InGaZnO$_4$ (amorphous, low density, 5.53 g/cm³), O atom (bonded to 3 In and 1 Ga; 3.82 Å from the defect) at an O vacancy holding one H (charge +1; as H on metal; the missing O was bonded to 3 In and 1 Ga; nearest metals Ga at 1.9 Å, In at 2.5 Å, In at 2.5 Å, In at 2.6 Å and Ga at 3.3 Å) / HSE06 on r2SCAN geometries (remark: such values missed their lab check; a learned potential made the glass) / nuclear quadrupole coupling constant C_Q of ¹⁷O -2.10 MHz